YIn<sub>2</sub>Sn (No. 123) / r²SCAN / volume 25.1 Å³ per atom
AgMg<sub>2</sub>AlSe<sub>4</sub> (No. 121) / r²SCAN / volume 25.4 Å³ per atom
Ag<sub>2</sub>ZnSnSeS<sub>3</sub> (No. 8) / r2SCAN+rVV10 / volume 23.3 Å³ per atom
CaSn<sub>2</sub>P<sub>2</sub> (No. 194) / r2SCAN+rVV10 / volume 28.7 Å³ per atom
FeZn2 (Cmcm) / r²SCAN / volume 13.1 Å³ per atom
Hf<sub>3</sub>Zn<sub>5</sub> (No. 63) / r²SCAN / volume 16.8 Å³ per atom
Mg3In2S6 (C2/m) / r²SCAN / volume 20.2 Å³ per atom
Ca<sub>7</sub>BeGe<sub>16</sub>O<sub>40</sub> (No. 1) / HSE / volume 11.3 Å³ per atom
TlLu<sub>7</sub>Y<sub>8</sub>O<sub>16</sub>(O<sub>2</sub>)<sub>8</sub> (No. 8) / r²SCAN / volume 12.6 Å³ per atom
ZnS<sub>2</sub>O<sub>6</sub>F<sub>2</sub> (No. 147) / r2SCAN+rVV10 / volume 12.8 Å³ per atom
BaCN<sub>2</sub> (No. 167) / HSE / volume 20.3 Å³ per atom
L21 Co<sub>2</sub>MnGa / r²SCAN / volume 11.4 Å³ per atom
Ca<sub>2</sub>RuGe<sub>2</sub> (No. 12) / r2SCANh / volume 21.6 Å³ per atom
Rb<sub>3</sub>Sc<sub>2</sub>Cl<sub>9</sub> (No. 167) / r2SCAN+rVV10 / volume 27.3 Å³ per atom
U<sub>3</sub>NbC<sub>4</sub> (No. 13) / r2SCAN+rVV10 / volume 14.0 Å³ per atom
antiperovskite Eu<sub>3</sub>PbO / r²SCAN / volume 25.3 Å³ per atom